{"formula": "Ca2CoC2N2", "sg": "Ibam", "case": "Ga substituting for Co, 1 in 4", "xc": "LDA", "density of states within about 0.4 eV of the Fermi energy [states/eV per atom]": 0.233}
{"formula": "O₆Ti₃V", "sg": "Pm, #6", "xc": "PBEsol", "density of states within about 0.4 eV of the Fermi energy [states/eV per atom]": 0.449, "spin polarization around the Fermi energy [%]": -0.79, "largest atomic spin magnetic moment [μ_B]": 0.177}